Simulation summary

r²SCAN+rVV10 predicts that an F atom (bonded to Ta; one of 4 alike) of intact adsorbed TaF5 on (0001) face of ruthenium with 25% of its hcp hollows filled by oxygen in a 2×2 superstructure (adsorption density 0.99 nm⁻²) has a bonded F–Ta distance of 1.89 Å and a height above the topmost non-hydrogen atom of the adsorbate-free surface of 1.8 Å.